First-principles data

Crystal & Symmetry & Case & Functional & Remark & Result \\
\hline
PbSnS$_2$ & No. 12 & (010) surface, slab thickness = 16.4 Å & r2SCAN & doubtful: the cells may differ in a second way, such as a distortion that only some of them made, so their differences needn't come from the stated change & E$_{vac}$ − E$_{VBM}$ 4.5 eV \\
Pt$_6$Cu$_5$Sb & No. 71 & (001) surface, slab thickness = 11.9 Å & r2SCAN+SOC & - & electronic density of states near the Fermi level (within about 0.2 eV) 0.451 states/eV per atom \\
Sc3Ga3Al2N8 & P-4 & neutral Ga-on-Sc antisite (site 2 of 2), 32-atom cell & HSE06 & - & calculated maximum gap around the Fermi energy 4.129 eV; calculated energy gap between occupied and unoccupied states 4.129 eV \\
RbKSb2S4 & C2 & (100) surface, 7.6 Å film & r2SCAN+D3(BJ) & - & CBM depth below vacuum 2.2 eV \\